Calculated properties

crystal; space group; system; method; remark; result; experiment
cubic zirconium nitride(110) surface; -; t_film = 9.7 Å; LDA (VWN); doubtful: it includes the strain energy of another functional's geometry; surface energy 2.99 J/m²; -
FeCo; R-3m; -; PBE; -; magnetic moment 2.24 μB per atom; FeCo (Pm-3m): saturation moment per atom 2.4 μB (nearly complete atomic order)
tetragonal YSc₂InN₄; I-4m2, no. 119; neutral In monovacancy (VIn), 32 atoms per supercell; PBEsol; -; "mean outward shift of the defect site's first shell of neighbours 0.108 Å; largest shift of a host atom 0.113 Å"; -
CoNiSi4; P4/nmm; Ge substituting for Si (next to 2 Co, 2 Ni and 6 Si), 1 in 32; r2SCAN; -; density of states within about 0.4 eV of the Fermi level 0.177 states/eV per atom; -
monoclinic ordered W₀.₅Mo₀.₅Te₂; Cm, no. 8; 2D sheet, 2 ML; PBE+D3(BJ); doubtful; electron affinity 3.68 eV; -
rhombohedral ordered PbS₀.₅Se₀.₅; R-3m, no. 166; neutral Se-on-Pb antisite (SePb), relative to the pure elements, supercell of 28 atoms; PET-OMat-S (machine-learned potential); -; formation energy 2.23 eV; -
CdS; P63mc; -; HSE06; -; calculated band gap 2.13 eV; CdS (phase not stated): band gap 2.4 eV (direct, bulk)
ZrS; P4/nmm; (110) surface, 7.7 Å film; SevenNet-0 (machine-learned potential); -; surface energy 0.41 J/m²; -
monoclinic In₂Ga₂AlP₅(010) surface; Cm, no. 8; t_film = 7.9 Å; PBEsol; -; calculated smallest direct gap 1.439 eV; -
rhombohedral Y₂ScGaN₄(11-20) surface; R3m, no. 160; t_film = 6.6 Å; PBEsol; -; "mean distance to the nearest neighbour 2.076 Å; distance between the film's outermost nuclei 5.228 Å; shortest distance between two atoms 1.898 Å"; -
monoclinic Sc₅AlN₆(100) surface; C2/m, no. 12; t_film = 13.2 Å; r2SCAN; -; ionization energy 3.44 eV; -
hexagonal Mo₃InTe₃; P6₃/m, no. 176; -; PBEsol; -; "lattice constant a 9.321 Å; lattice constant c 4.563 Å"; a = 9.326, c = 4.59 Å (Tl2Mo6Se6 type, powder, X-ray diffraction)
tetragonal Ba₂CoNiO₅; P4/mmm, no. 123; -; SevenNet-0 (machine-learned potential); -; bulk modulus 101 GPa; -
rhombohedral NaLiNb₂O₆; R3, no. 146; Ba atom occupying a Na lattice site (BaNa), 1 in every 4 substituted; PBE; doubtful: it includes the strain energy of another functional's geometry; substitution energy -0.44 eV; -
PdAg2; Immm; (001) surface, 13.0 Å film; PBEsol; -; calculated band gap 0.00 eV; -
monoclinic SnPt₄Se₁₀; C2/m, no. 12; 2D sheet, 1L; PBE+D3(BJ); -; "mean distance to the nearest neighbour 2.529 Å; height between the outermost atoms 3.060 Å; lattice constant a 3.732 Å; lattice constant b 32.20 Å"; -
monoclinic WGeSi; Cm, no. 8; Sb atom occupying a Ge lattice site (SbGe) (site 3 of 5), 20% Sb substitution; r2SCAN; -; density of states within about 0.4 eV of the Fermi level 0.189 states/eV per atom; -
trigonal MgZn₂S₂Se; P3m1, no. 156; neutral Mg monovacancy (VMg), 24 atoms per supercell; PBE; doubtful: the moment doesn't fit the electron count, so bands are partly filled on this k-mesh; "net spin moment of the cell 1.442 μB; largest spin moment on one atom 0.188 μB"; -
trigonal NbMo₃S₇Se; P3m1, no. 156; neutral Nb-on-Mo antisite (NbMo) (site 2 of 3), relative to the pure elements, supercell of 36 atoms; PBE+D3(BJ); -; formation energy -0.61 eV; -
rock-salt silver chloride(001) surface; Fm-3m, no. 225; t_film = 16.6 Å; PBEsol; doubtful: it includes the strain energy of another functional's geometry; surface energy 0.23 J/m²; -
In; I4/mmm; (001) surface, 11.2 Å film; vdW-DF-cx; doubtful; density of states within about 0.2 eV of the Fermi level 0.512 states/eV per atom; -
cubic Si₇C; P-43m, no. 215; neutral C self-interstitial (Cᵢ), in the silicon-rich limit, using a cell of 32 atoms; PET-OMAD-S (machine-learned potential); -; formation energy 0.60 eV; -
InTe; P-6m2; neutral Cu interstitial, 32-atom cell, Te-rich; SevenNet-0+D3(BJ) (machine-learned potential); -; formation energy 0.75 eV; -
zinc-blende InSb; F-43m; (110) surface, 9.4 Å film; r2SCAN; doubtful: it includes the strain energy of another functional's geometry; surface energy 0.44 J/m²; -